First-principles data

PBEsol run on Nb1 Se2 Te2 V1 (P-6m2, no. 187), under 3 GPa finished: mean density of states in a window of roughly ±0.2 eV centred on EF = 1.123 states/eV per atom, spin polarization ratio near the Fermi energy = -13.13 %, maximum site-projected spin moment = 0.463 μB